Compound  Symmetry  Functional  Computed bandgap energy [eV]
YCuS<sub>2</sub>  Pnma  HSE06 hybrid DFT  2.65